Simulation summary

EuB6 in Pm-3m, Na substituting for Eu, 1 in 4 | PBEsol | density of states within about 0.4 eV of the Fermi energy: 0.783 states/eV per atom | near-EF spin polarization: 94.03 % | cell spin magnetic moment: 19.89 μB | largest single-site spin moment (m_max): 6.428 μB
Si5C in I-4m2, As substituting for C, 1 in 5 | LAK | density of states within about 0.4 eV of the Fermi energy: 0.116 states/eV per atom
CuNiFe in P3m1, trigonal | PBEsol | density of states within about 0.4 eV of the Fermi energy: 0.855 states/eV per atom | near-EF spin polarization: -41.54 % | largest single-site spin moment (m_max): 2.407 μB
B20 nickel monosilicide in P2_13, cubic, substitutional Ge impurity at the Si site, doped with 25% germanium | PBE | density of states within about 0.4 eV of the Fermi energy: 0.385 states/eV per atom